Calculated properties

Compound, Method, Remark, Result
Fm-3m TiC(100) on Fm-3m SrS(100), r²SCAN+rVV10, this method failed a lab check: work of separation, work of separation 0.628 J/m²
Ge (001)/HfN interface, r²SCAN with HSE06 band edges, this method failed a lab check: a barrier's change between two nitrides or other such compounds on Si or Ge, electron barrier 0.543 eV; hole barrier 0.110 eV
cubic Ar (110)/monoclinic GdTaO4 (001) interface, r²SCAN+rVV10 with HSE06 band edges, 4f levels left out, valence offset (film less substrate) -2.94 eV; conduction offset (film less substrate) 1.87 eV
"film of hexagonal Zr3Al3C5 (0001) on hexagonal ZnO (0001)B, coincidence cell 2", r²SCAN+rVV10, -, shortest distance across 1.80 Å; interface dipole -1.31 eV
film of cubic Al (100) on tetragonal AgLaOS (102), r²SCAN+rVV10, this method failed a lab check: work of separation, work of separation 1.39 J/m²
C-ended tungsten carbide-type WC (0001)–Re (0001) interface, r²SCAN+rVV10, -, work of separation 6.94 J/m²; work of adhesion (at most twice the metal's surface energy) 6.41 J/m²; contact angle 0 degrees; spacing 1.49 Å
film of tetragonal WB (001) on hexagonal C (0001), r²SCAN+rVV10, -, work of separation 0.489 J/m²; shortest distance across 3.24 Å; contact potential 0.397 eV
Fm-3m NaCl(100) on F-43m BeTe(100), r²SCAN+rVV10, -, work of separation 0.509 J/m²; shortest distance across 2.12 Å; interface dipole -2.99 eV